DFT results

Formula & Case & Method & Remark & Hafnium 4f7/2 core-electron binding energy shift (ΔCEBE) from the same level in the substrate [eV] \\
\hline
bare monoclinic HfO2(001) & surface Hf atom (bonded to 6 O, and to F of the adsorbate; 1.2 Å below the adsorbate-free surface's top heavy atom) beside reacted NF3 (split into N (on O) and 3 × F (on Hf)), coverage 0.95 per nm² & PBEsol ΔSCF on r2SCAN+rVV10 geometries & its lab check passed, but had no case like this; the surface is metastable, as it has a lower form; other products may be lower; less sure for a transition metal in a compound & 0.11 \\